Calculated properties

At the r2SCAN meta-GGA level, HoNiSn (P-62m) shows a mean imaginary dielectric constant ε₂ due to interband transitions at wavelengths of 800 to 2500 nm of 25.

According to r2SCAN meta-GGA, SrLa2Rh4As4 (Pmmm) has a mean imaginary dielectric constant ε₂ due to interband transitions at wavelengths of 800 to 2500 nm of 25.

According to r2SCAN meta-GGA, Co2NiIr (I-4m2) has a mean imaginary dielectric constant ε₂ due to interband transitions at wavelengths of 800 to 2500 nm of 50.

At the r2SCAN meta-GGA level, ThMoB4 (Cmmm) shows a mean imaginary dielectric constant ε₂ due to interband transitions at wavelengths of 800 to 2500 nm of 21.